DFT results

Formula & System & Functional & Remark & Enthalpy change of the reaction at 298 K [eV] \\
\hline
reaction Ru(EtCp)(dmpd)(g) + 28 O3(g) → Ru(s) + 14 CO2(g) + 10 H2(g) + 28 O2(g) & dmpd: 2,4-dimethylpentadienyl & ωB97M-V with measured sublimation enthalpies & this method missed its lab check & -110.19 \\
reaction 4 Zn(C2H5)2(g) + MoBr4(g) → Mo(s) + 4 Zn(C2H5)Br(g) + 4 C2H4(g) + 2 H2(g) & - & ωB97M(2) with measured sublimation enthalpies & the same calculation in ωB97M-V missed its lab check & -1.44 \\
reaction MoO2Br2(g) + 5/2 Si2H6(g) → MoSi2(s) + SiBr2(g) + 2 SiO(g) + 15/2 H2(g) & - & CCSD(T) with measured sublimation enthalpies and rev-vdW-DF2's formation energy of the solid & - & -0.39 \\
reaction Ir(C2H4)2(acac)(g) + 23/2 N2O(g) → Ir(s) + 2 C2H4(g) + 5 CO2(g) + 23/2 N2(g) + 7/2 H2O(g) & acac: acetylacetonate & ωB97M-V with measured sublimation enthalpies & this method missed its lab check & -35.69 \\
reaction 1/2 [RhCl3]2(g) + 3/2 HCOOH(g) → Rh(s) + 3/2 CO2(g) + 3 HCl(g) & - & ωB97M-V with measured sublimation enthalpies & this method missed its lab check & -2.71 \\
reaction RhCp(CO)2(g) + AlI3(g) + 1/2 H2(g) → RhAl(s) + CpH(g) + 2 CO(g) + 3/2 I2(g) & - & CCSD(T) with measured sublimation enthalpies and rev-vdW-DF2's formation energy of the solid & - & 1.74 \\
reaction Ti(C6H6)2(g) + 2 SiH3CH3(g) → TiSi2(s) + 7/3 C6H6(g) + 5 H2(g) & - & ωB97M(2) with measured sublimation enthalpies and rev-vdW-DF2's formation energy of the solid & the same calculation in ωB97M-V missed its lab check & -0.54 \\